First-principles data

formula	case	functional	remark	D(E) averaged from about 0.2 eV below to about 0.2 eV above EF [states/eV per atom]	DOS spin polarization near EF [%]
brannerite (UTi2O6)	(110) surface, 10.3-Å-thick slab	GGA-PBEsol	doubtful	0.739	96.97